According to HSE06, Mg2MnHf3Ir6 [No. 71] has an electronic density of states near the Fermi level (within about 0.4 eV) of 0.100 states/eV per atom, a spin polarization ratio near the Fermi energy of 43.46 % and a largest single-site spin moment (m_max) of 4.381 μB.
According to r2SCAN, Ti6HfAl [No. 187] (biaxially strained by -0.5% in the (0001) plane) (remark: without LO-TO splitting) has a highest-frequency Γ mode without LO–TO splitting of 289 cm⁻¹.
According to PBEsol, In2NAs [No. 115] has a Voigt–Reuss–Hill shear modulus of 29.95 GPa, a VRH-averaged elastic modulus E of 80.28 GPa, a C11 of 135.3 GPa, a C12 of 59.43 GPa, a C13 of 70.45 GPa and a C33 of 92.92 GPa.
At the HSE06 level, In4AsPBi2 [I-4] (-0.75% biaxial strain in the (001) plane) shows a theoretical E_gap of 0.00 eV.